First-principles data

crystal & symmetry & theory & energy width ΔE of the hyperbolic window [eV] & average imaginary part of the interband relative permittivity (800–2500 nm) \\
\hline
Ag5In2Sn2 & P-1 & r2SCAN & 0.00 & 74 \\
tetragonal Al$_{12}$Mg$_{3}$Zn & P4/mmm & r2SCAN & 0.00 & 64 \\
tetragonal Ga$_{2}$Pd$_{4}$Y & P4$_{2}$/mnm & r2SCAN & 0.00 & 41 \\
trigonal Au$_{2}$Ga$_{2}$LaSn & P$\bar{3}$m1 & r2SCAN & 0.00 & 52 \\